HSE12 gives the (11-20) surface of CuHfNS [R-3m] (5.4 Å film) an ionization potential (IP) of 5.7 eV.
HSE06 predicts that a (100)-oriented surface of barium calcium fluoride Ba4CaF10 [No. 87] (film thickness 9.5 Å) has an ionization potential (IP) of 6.6 eV.
PBEsol gives the (11-20) surface of HgAlSCl [P3m1] (9.1 Å film) an ionization potential (IP) of 5.1 eV.
r²SCAN predicts that a (110)-oriented surface of radium fluoride RaF2 [No. 225] (film thickness 6.7 Å) has an ionization potential (IP) of 6.3 eV.
HSE06 predicts that a 2D sheet of hafnium sulfide HfS3 has an ionization potential (IP) of 6.5 eV.
HSE06 gives a (010)-oriented surface of magnesium copper indium sulfide MgCu2In2S5 [No. 8] (film thickness 3.9 Å) an ionization potential (IP) of 5.9 eV.
HISS+SOC predicts that In2HfCl2Br4(001) [No. 12] (film thickness 17.9 Å) has an ionization potential (IP) of 7.3 eV.
LDA predicts that the (110) surface of GaAsO4 [C2221] (15.0 Å film) has an ionization potential (IP) of 8.8 eV.